DFT results

We ran PBEsol on HSE06 geometries on a pair made of Mg incorporated on the In sublattice and F incorporated on the O sublattice (MgIn–FO) in cubic In2O3 (charge +1, spin 1/2, on the In site with 6 O at a mean 2.18 Å, about C1 symmetry, nucleus: In with 6 O at 2.12 to 2.29 Å, 2.29 Å from the atom with the most spin) (remark: the isotropic part lacks core polarization) and found that its isotropic ¹¹⁵In hyperfine coupling a is -61.0 MHz and its axial ¹¹⁵In hyperfine coupling b (A∥ = a + 2b) is -2.12 MHz.